Calculated properties

Q: What does SevenNet-l3i5 (machine-learned potential) give for BaCaFe₂O₆ (P4/mmm)?
A: The single-crystal elastic constant C44 is 57.06 GPa.

Task: estimate the DFT (PBE) result for ZrTaW₄N₆ (P3m1) ((0001) in-plane biaxial strain of +1.5%, no out-of-plane cell relaxation).
Answer: mean density of states in a window of roughly ±0.4 eV centred on EF 0.443 states/eV per atom